First-principles data

Crystal  Space group  Functional  D$_{calc}$ [g/cc]  Average nearest-neighbor distance ⟨d$_{NN}$⟩ [Å]  Cell parameter a [Å]  c-axis lattice parameter [Å]  Average distance from the Cu site to its 8 nearest neighbors [Å]
SrHfCuAs2  I-4m2  r2SCAN  7.105  2.749  4.085  13.43  2.739